Calculated properties

When Zn3RuHf4 (P4/mmm, tetragonal) is calculated with PBEsol, the C33 is 171.5 GPa, the C44 is 80.72 GPa, the isotropic Poisson ratio (VRH) is 0.318, the polycrystalline longitudinal elastic wave velocity v_l is 4.260 km/s, the aggregate shear-wave velocity V_S is 2.199 km/s and the θ_D from elastic constants is 284.5 K.
When the (100) face of NpOSe (P4/nmm, tetragonal) (9.5 Å thick film) is calculated with PBEsol+U, the ionization potential is 5.1 eV.
We ran LDA on SnGe2 (I-4m2, tetragonal) and found that its density of states within about 0.2 eV of the Fermi energy is 0.075 states/eV per atom.
We ran HISS on NpPd2Si2 (I4/mmm) (remark: not the ground state) and found that its theoretical band gap is 0.0 eV.
We ran PBEsol on the Mo(W) defect in WCrN2 (Cm, monoclinic) (site fraction 1/8) and found that its substitutional energy is -0.3 eV.
We ran PBEsol on the (010) face of MoPAs (Cmc21, orthorhombic) (11.5 Å thick film) and found that its electron work function is 4.8 eV.
When the (100) face of Bi2CdCa2 (Cmc21, orthorhombic) (9.5 Å thick film) is calculated with HSE03+SOC, the electron affinity (EA) is 3.5 eV.
When CdMgSSe (Pmc21, orthorhombic) is calculated with DD-r2SCANH, the theoretical maximum gap around the Fermi energy is 3.552 eV and the theoretical highest occupied to lowest unoccupied eigenvalue gap is 3.552 eV.